Relaxed structures from a DFT study of the gas-phase oxidative addition Rh(C2H4)Cp + PH3 → RhH(C2H4)(PH2)Cp

They can include metastable forms and fragments. Learned potentials proposed many of the starting structures.

A free molecule (7 C, 12 H, 1 P and 1 Rh atoms, singlet), relaxed in ωB97X-D3(BJ):
21
pbc="F F F"
Rh 0.182 -0.149 -0.131
C 1.151 -1.131 1.488
H 1.437 -0.378 2.228
H 1.963 -1.782 1.157
C -0.178 -1.583 1.409
H -0.404 -2.584 1.034
H -0.938 -1.164 2.075
C -1.509 1.326 0.418
H -2.332 1.099 1.094
C -0.243 1.898 0.793
H 0.05 2.185 1.802
C 0.54 2.055 -0.378
H 1.542 2.48 -0.432
C -0.21 1.517 -1.477
H 0.101 1.506 -2.521
C -1.498 1.112 -0.977
H -2.303 0.676 -1.569
H 1.525 -0.591 -0.718
P -0.203 -1.941 -1.546
H 0.603 -1.641 -2.681
H 0.724 -2.91 -1.069

The reactants' complex (7 C, 12 H, 1 P and 1 Rh atoms, singlet), relaxed in ωB97X-D3(BJ):
21
pbc="F F F"
Rh 0.036 -0.086 -0.083
C -0.968 0.373 -1.859
H -0.451 0.112 -2.79
H -1.318 1.41 -1.835
C -1.686 -0.628 -1.139
H -1.72 -1.656 -1.518
H -2.579 -0.348 -0.571
C -0.741 1.458 1.288
H -1.674 1.996 1.112
C 0.566 1.901 0.89
H 0.795 2.801 0.321
C 1.49 0.924 1.319
H 2.569 0.948 1.168
C 0.765 -0.094 2.054
H 1.21 -0.959 2.545
C -0.6 0.264 2.073
H -1.407 -0.288 2.554
P 1.168 -1.653 -1.118
H 1.408 -2.909 -0.511
H 2.495 -1.433 -1.56
H 0.641 -2.132 -2.339
